Computed values

delta′-NbN (space group P63/mmc), started as P63/mmc (form 2) / DFT-PBE / formation energy: -1.15 eV per atom; vs experiment: NbN (phase not stated): formation enthalpy = -236.4 kJ/mol (298.15 K)
TaIrTe4 (space group Pmn21) / MACE-MPA-0+D3(BJ) (machine-learned potential) / formation energy: -0.35 eV per atom
Ti2CrMoAl12 (space group P4/mmm) / DFT-PBEsol / formation energy: -0.32 eV per atom
Hf₃O₈Si (space group I4̄2m) / DFT-PBEsol / formation energy: -3.45 eV per atom
F₃OTlV (space group P2₁) / PBE+U / formation energy: -2.64 eV per atom
LiMgSn (space group F4̄3m) / DFT-PBE / formation energy: -0.11 eV per atom
Cu2ZnO4 (space group I41/amd) / DFT (LDA) / formation energy: -1.01 eV per atom
Pr2Ni3Ge5 (space group Ibam) / DFT-PBE / formation energy: -0.66 eV per atom
BaCaO₆Sn₂ (space group P4/mmm) / DFT-PBE / formation energy: -2.13 eV per atom
CaO₆SrZr₂ (space group P4/mmm) / PW91 / formation energy: -3.36 eV per atom
P₄Si₃ (space group P6₃/m) / DFT-PBE / formation energy: 0.07 eV per atom
In6SiS (space group P-6m2) / DFT-PBEsol / formation energy: 0.13 eV per atom